Calculated properties

| compound | symmetry | functional | result |
|---|---|---|---|
| MgAgTlCl<sub>6</sub> | P-31c, #163 | r2SCAN+rVV10 | occupation n_6s per Tl atom 1.1; thallium 6s band centre (filled states only, valence band top at zero) -6.67 eV; occupation n_6p per Tl atom 1.3; occupation n_4d per Ag atom 9.9; silver 4d band centre (filled states only, valence band top at zero) -1.51 eV; occupation n_3p per Cl atom 5.5 |
| CdKAsF<sub>6</sub> | P312, #149 | r²SCAN | calculated minimum vertical gap between the valence and conduction bands 4.64 eV |
| Ga<sub>5</sub>FeHf | P4/mmm, #123 | r²SCAN | C<sub>11</sub> 202 GPa; C<sub>12</sub> 37.5 GPa; C<sub>13</sub> 77.9 GPa; C<sub>33</sub> 184 GPa; C<sub>44</sub> 57.5 GPa; C<sub>66</sub> 47.0 GPa |
| Ni<sub>7</sub>LuO<sub>12</sub> | Im-3, #204 | HSE | calculated band gap in one spin channel 3.04 eV |